monoclinic NiGeS (Cc, No. 9) by HSE06 hybrid DFT -> calculated E$_{gap}$ 1.68 eV
rhombohedral K$_{5}$BiWO$_{4}$ (R$\bar{3}$m, No. 166) by r2SCAN meta-GGA (remark: without LO-TO splitting) -> highest optical phonon frequency at Γ 960 cm⁻¹
tetragonal Ca$_{3}$BiH$_{4}$ (P4/mmm, No. 123) by r2SCAN meta-GGA -> average volume per atom 17.2 A^3/atom
C2MnRe4 (#164) by r2SCAN meta-GGA -> D$_{calc}$ 16.25 g cm⁻³, E$_{compound}$ − E$_{competing}$ phases 144 meV/atom, cohesion energy 6.88 eV per atom, D(E$_{F}$) 0.46 per eV per atom
tetragonal Li$_{2}$SrGeO$_{4}$ (I$\bar{4}$2m, No. 121) by a calculation of effective masses (r2SCAN on HSE06's structure, without spin-orbit coupling) -> direction-averaged hole mass 3.58 m0, electron density-of-states effective mass 0.47 m0, m*$_{e}$ along the lightest axis 0.42 m0, heaviest principal electron mass 0.51 m0, interband spacing to the next-higher band at the electron band edge 1.98 eV, density of states effective mass of holes m$_{dh}$ 4.22 m0
hexagonal BaRh$_{3}$Ga$_{2}$ (P6/mmm, No. 191) by PBEsol with the coupling to phonons -> Sommerfeld constant γ 8.64 mJ/(mol K²)
hexagonal ordered Ge$_{0.5}$Si$_{0.5}$ (P6$_{3}$mc, No. 186), temperature: 300, doping: 20 by scattering in proportion to the density of states in r2SCAN with spin-orbit coupling -> thermoelectric power for 10²⁰ electrons/cm³ at 300 K assuming a relaxation time inversely proportional to the density of states -147 μV/K, S (p = 10²⁰ cm⁻³, T = 300 K, τ⁻¹ ∝ DOS) 46 μV/K
RbNaBr2 (R-3m) by r2SCAN meta-GGA -> optical dielectric constant calculated with r2SCAN 2.58
rhombohedral MnVTe$_{2}$ (R$\bar{3}$m, No. 166) by r2SCAN+rVV10 -> electron effective mass 0.27 m0
RbCuSc2Se4 (Cmcm) by r2SCAN+rVV10 -> m$_{h}$* along the heaviest direction 1.41 m0, energy separation between the highest and second-highest valence bands at the VBM k-point 0.13 eV, smallest splitting between the lowest and next conduction bands near the conduction band minimum 0.00 eV, minimum splitting between the top two valence bands near the VBM 0.03 eV, average effective mass of the heavier carrier 0.94 m0, electron–hole directional contrast 2.5
SrGaSiH (P3m1) by HSE06 hybrid DFT -> magnetic moment per atom 0.00 μB/atom
hexagonal ScAl$_{3}$C$_{3}$ (P6$_{3}$/mmc, No. 194) by r2SCAN+rVV10, averaged at 300 K -> direction-averaged hole mass 0.36 m0
triclinic NaIn(OH)$_{4}$ (P1, No. 1) by DFT (PBEsol) -> magnetic moment per atom 0.00 μB/atom
hexagonal MgAuSb (P6$_{3}$/mmc, No. 194) by DFT (PBE) -> formation energy per atom -0.18 eV per atom
tetragonal LaRuSiH (P4/nmm, No. 129) by r2SCAN meta-GGA -> ρ(300 K) 45.4 micro-ohm cm
orthorhombic LaNi$_{5}$Sb$_{3}$ (Pnma, No. 62) by r2SCAN meta-GGA -> D$_{calc}$ 8.68 g cm⁻³, E$_{compound}$ − E$_{competing}$ phases 50 meV/atom, cohesion energy 4.29 eV per atom, D(E$_{F}$) 0.51 per eV per atom